{"compound": "GeSi3C", "space_group": "#166", "method": "DFT (PBEsol)", "calculated band gap [eV]": 0.00}
{"compound": "BaLaTe2", "space_group": "#166", "method": "r2SCAN meta-GGA", "volume [Å³ per atom]": 38.3}
{"compound": "ScB2C", "space_group": "#51", "system": "P on the C site (P_C), 1 in 8", "method": "DFT-LDA", "density of states within about 0.4 eV of the Fermi level [states/eV per atom]": 0.244}
{"compound": "AgBr3(10-10) surface", "space_group": "#166", "system": "12.1 Å film", "method": "HSE06 hybrid DFT", "electron affinity [eV]": 5.96}
{"compound": "ScNbO4(010) surface", "space_group": "#15", "system": "10.5 Å film", "method": "HSE06 hybrid DFT", "remark": "doubtful: the cells may differ in a second way, such as a distortion that only some of them made, so their differences needn't come from the stated change", "surface energy [J/m²]": 0.95}
{"compound": "CsKSeF6", "space_group": "#149", "system": "neutral native Se interstitial (Se_i), 27-atom cell", "method": "GW (G0W0@r2SCAN)", "calculated gap between filled and empty levels [eV]": 3.767}
{"compound": "Sc2Pd3Au4", "space_group": "#12", "method": "r2SCAN meta-GGA", "lattice constant a [Å]": 9.268, "lattice constant b [Å]": 4.078, "lattice constant c [Å]": 8.567, "density [g/cm³]": 13.09, "mean distance to the nearest neighbour [Å]": 2.820, "β of the conventional cell [°]": 110.3}
{"compound": "Zr5AlPb2(101) surface", "space_group": "#140", "system": "9.9 Å film", "method": "HSE06 hybrid DFT", "density of states within about 0.2 eV of the Fermi level [states/eV per atom]": 0.743}